DFT results

crystal; space group; case; theory; remark; result
AlRh; Pm-3m; V_Rh migration, self-diffusion, chemical potentials bounded by the elemental phases or spontaneous vacancy formation, competing compounds not considered; optB86b-vdW on r2SCAN geometries; "the same calculation in r2SCAN missed its lab check; diffusion in real samples may be far faster"; "Q with thermal equilibrium vacancies (Rh-rich limit) 5.06 eV; Q with thermal equilibrium vacancies (Al-rich limit) 3.33 eV"
V2N; P-31m; Au migration by the vacancy mechanism, on V's site, paired with a vacancy of V, rich limits set by the pure elements or spontaneous vacancies, ignoring other compounds; PBEsol on r2SCAN geometries; "the same calculation in r2SCAN missed its lab check; diffusion in real samples may be far faster"; "Q with thermal equilibrium vacancies (V-rich limit) 5.24 eV; Q with thermal equilibrium vacancies (N-rich limit) 3.55 eV"
HfC; Fm-3m; Au diffusion via vacancies, Hf-site species + V_Hf pair, chemical-potential range cut off by elemental precipitation or spontaneous vacancies, stability against other compounds not imposed; PBEsol on r2SCAN geometries; "the same calculation in r2SCAN missed its lab check; an upper bound; a lower path may be missing; diffusion in real samples may be far faster"; "Q with thermal equilibrium vacancies (Hf-rich limit) 9.82 eV; Q with thermal equilibrium vacancies (C-rich limit) 8.60 eV"
AlTi2N; P6_3/mmc; Cr diffusion via vacancies, occupying the Al lattice site, associated with a missing Al atom; PBEsol on r2SCAN geometries; "the same calculation in r2SCAN missed its lab check; diffusion in real samples may be far faster"; E_a for diffusion, equilibrium c_v, vs. bulk Al 4.06 eV
OsAl; Pm-3m; Rh migration by the vacancy mechanism, on Os's site, paired with a vacancy of Os, rich limits set by the pure elements or spontaneous vacancies, ignoring other compounds; optB86b-vdW on r2SCAN geometries; "the same calculation in r2SCAN missed its lab check; diffusion in real samples may be far faster"; "Q with thermal equilibrium vacancies (Os-rich limit) 4.15 eV; Q with thermal equilibrium vacancies (Al-rich limit) 3.41 eV"
RhSi; Pnma; Ca migration by the vacancy mechanism, on Si's site, paired with a vacancy of Si, axes b < a < c, rich limits set by the pure elements or spontaneous vacancies, ignoring other compounds; RPBE on r2SCAN geometries; "the same calculation in r2SCAN missed its lab check; an upper bound; diffusion in real samples may be far faster"; "Q with thermal equilibrium vacancies (Rh-rich limit) 1.87 eV; Q with thermal equilibrium vacancies (Si-rich limit) 3.45 eV"
Al3Ni2; P-3m1; Fe diffusion via vacancies, Ni-site species + V_Ni pair, chemical-potential range cut off by elemental precipitation or spontaneous vacancies, stability against other compounds not imposed; PBEsol on r2SCAN geometries; "the same calculation in r2SCAN missed its lab check; the whole cell distorts, so it may depend on the cell's size; diffusion in real samples may be far faster"; "Q with thermal equilibrium vacancies (Ni-rich limit) 4.76 eV; Q with thermal equilibrium vacancies (Al-rich limit) 3.21 eV"
TiRu; Pm-3m; La diffusion via vacancies, La_Ru + V_Ru start, lowest-energy pair with La on the Ti site, rich limits from the elemental phases or spontaneous vacancy formation, competing phases ignored; RPBE on r2SCAN geometries; "the same calculation in r2SCAN missed its lab check; a structure wasn't relaxed in its final electronic state; may not be converged with the cell's size; an upper bound; diffusion in real samples may be far faster"; "Q with thermal equilibrium vacancies (Ru-rich limit) 5.42 eV; Q with thermal equilibrium vacancies (Ti-rich limit) 3.94 eV"
NbN; P-6m2; Zn diffusion via vacancies, Nb-site species + V_Nb pair, chemical-potential range cut off by elemental precipitation or spontaneous vacancies, stability against other compounds not imposed; optB86b-vdW on r2SCAN geometries; "the same calculation in r2SCAN missed its lab check; diffusion in real samples may be far faster"; "Q with thermal equilibrium vacancies (Nb-rich limit) 5.65 eV; Q with thermal equilibrium vacancies (N-rich limit) 2.98 eV"
NiSi2; Fm-3m; Ir diffusion via vacancies, Ir_Si + V_Si start, lowest-energy pair with Ir on the Ni site, rich limits from the elemental phases or spontaneous vacancy formation, competing phases ignored; RPBE on r2SCAN geometries; "the same calculation in r2SCAN missed its lab check; may not be converged with the cell's size; an upper bound; diffusion in real samples may be far faster"; "Q with thermal equilibrium vacancies (Ni-rich limit) 1.40 eV; Q with thermal equilibrium vacancies (Si-rich limit) 1.87 eV"
MoC; P-6m2; Ni diffusion via vacancies, C-site species + V_C pair, chemical-potential range cut off by elemental precipitation or spontaneous vacancies, stability against other compounds not imposed; PBEsol on r2SCAN geometries; "the same calculation in r2SCAN missed its lab check; diffusion in real samples may be far faster"; "Q with thermal equilibrium vacancies (Mo-rich limit) 3.23 eV; Q with thermal equilibrium vacancies (C-rich limit) 3.68 eV"
Hf; P6_3/mmc; Ta diffusion via vacancies, occupying the Hf lattice site, associated with a missing Hf atom; optB86b-vdW on r2SCAN geometries; the same calculation in r2SCAN missed its lab check on differences between solutes; "diffusion activation energy at the equilibrium vacancy concentration 3.23 eV; extrinsic diffusion activation energy (fixed vacancy concentration) 0.91 eV"